DFT results

## SiC [F-43m], Ti on Si's site at the C core of the 90° Shockley partial, Burgers vector 1/6⟨112⟩, line along ⟨110⟩, glide plane (111), core structure: glide set, with the double-period reconstruction, one defect per 12.3 Å of line
dielectric-dependent r2SCAN hybrid on r2SCAN geometries results
remark: the same calculation in r2SCAN missed its lab check in Si
E_b to the dislocation (q = 0, E_b > 0 attractive): 0.85 eV